substitutional Pt at the Ru site 4.2 Å below the Al/Ru-terminated RuAl(110) surface | BEEF-vdW on rescaled rev-vdW-DF2 geometries (remark: the same calculation in rev-vdW-DF2 missed its lab check on pure metals) | Pt_Ru defect formation energy with chemical potentials from solid Pt and solid Ru -1.20 eV